[DFT-PBEsol] FeRh2Co [I-4m2], (100) face, thickness t = 5.5 Å: net magnetic moment μ = 1.42 Bohr magnetons per atom
[DFT (LDA)] CrZn3Ir5 [Imm2]: net magnetic moment μ = 0.10 Bohr magnetons per atom
[DFT-HSE06] CrMn3Te8 [R-3m], 2D sheet, layer number N = 1: net magnetic moment μ = 0.97 Bohr magnetons per atom
[DFT-HSE06] ZnMoF6 [R-3], (11-20) face, thickness t = 13.0 Å: net magnetic moment μ = 0.25 Bohr magnetons per atom